Simulation summary

MACE-MPA-0 (machine-learned potential) gives IrAlO4 in Cmmm a K$_{0}$ of 173 GPa.
DFT-PBEsol gives Ni$_{2}$FeNb in I4/mmm a K$_{0}$ of 220 GPa.
DFT-HSE06 predicts that Cu$_{3}$Ba$_{4}$ in C2/m has a K$_{0}$ of 15 GPa.
In the lab, CuInSe2 (chalcopyrite, I-42d) shows a bulk modulus of 62 GPa. PET-MAD-S 1.6+D3(BJ) (machine-learned potential) gives CuInSe$_{2}$ (copper indium selenide) in C2 a K$_{0}$ of 28 GPa.